Computed values

GaHf2C (P63/mmc, no. 194)
functional: DFT-HSE06
computed bandgap: 0.00 eV

SrPdGa2 (R-3m), (11-20) surface, 8.6 Å film
functional: DFT-r2SCAN
computed bandgap: 0.00 eV